Calculated properties

Crystal & Space group & System & Functional & Remark & Result \\
\hline
silicon dioxide & C2221 & [001] axis strained uniaxially by +4.5% & r2SCAN meta-GGA & doubtful: the cell's symmetry or starting geometry may have kept it from a lower structure & energy relative to the unstrained cell 4.221 meV/atom; uniaxial stress, positive in tension 0.377 GPa \\
Zr2FeIn intermetallic & P4/mmm & - & mBEEF & doubtful: it relaxed to a cell whose proportions differ from the given one's by over 8% & density of states within about 0.2 eV of the Fermi level 0.479 states/eV per atom; mean Fermi velocity 3.656 10⁵ m/s; spin polarisation near the Fermi level 22.44 %; largest spin moment on one atom 1.949 μB \\
CoMn3B2 & Fmm2 & - & DFT (PBEsol) & - & longitudinal speed of sound in a polycrystal 7.968 km/s; transverse speed of sound in a polycrystal 4.265 km/s; elastic Debye temperature 694.5 K \\
V2Cu intermetallic & P21/m & - & OFR2 & - & calculated band gap 0.00 eV \\
BaAu2SnTe4 (barium gold tin telluride) & I222 & - & r2SCAN meta-GGA & - & lowest optical phonon at the zone centre (negative if imaginary) 22.46 cm⁻¹ \\
Hf3TaCN3 & P3m1 & - & PET-OMat-S (machine-learned potential) & without LO-TO splitting & highest zone-center phonon frequency 686 cm-1 \\
Ag5Al intermetallic & P4/mmm & - & HISS & without LO-TO splitting & highest zone-center phonon frequency 233 cm-1 \\
Mn3Rh intermetallic & Pm-3m & +0.75% biaxial strain parallel to (001) & HSE06 hybrid DFT & doubtful: the cell isn't fully relaxed & calculated band gap 0.00 eV \\
LaY2In & Pmm2 & - & DFT (PBEsol) & - & formation energy -0.24 eV/atom \\
TiAgAl intermetallic & Immm & - & SCAN & doubtful: it includes the strain energy of another functional's geometry & formation energy -0.24 eV/atom \\
Ca1 Cl6 Cs1 Sb1 & P312 & - & DFT (PBEsol) & - & static dielectric constant 8.0 \\
Al1 As2 B1 & R3m & -2% biaxial strain parallel to (0001) & TPSS & - & energy relative to the unstrained cell 8.961 meV/atom; mean in-plane stress, positive in tension -3.979 GPa \\
Fe4HfSi3 (iron hafnium silicide) & P4/mmm & -3% biaxial strain parallel to (001) & r2SCAN meta-GGA & without LO-TO splitting & highest zone-center phonon frequency 452 cm-1 \\
wurtzite magnesium selenide & - & +1.5% (11-20) biaxial strain, out-of-plane dimension fixed & PET-OMat-S (machine-learned potential) & - & energy relative to the unstrained cell 3.679 meV/atom; mean in-plane stress, positive in tension 1.419 GPa \\
V4NiPd intermetallic & Cmmm & +3% biaxial strain parallel to (001) & DFT (PBEsol) & - & density of states within about 0.2 eV of the Fermi level 1.114 states/eV per atom; energy relative to the unstrained cell 11.34 meV/atom; mean in-plane stress, positive in tension 4.974 GPa \\
ordered Sc0.5Ga0.5N & R-3m & [0001] axis strained uniaxially by +1% & DFT (PBEsol) & - & energy relative to the unstrained cell 1.191 meV/atom; uniaxial stress, positive in tension 3.900 GPa \\